[r2SCAN+rVV10] orthorhombic TaW3 [#71], (110)-oriented surface: E_surf = 4.16 J/m^2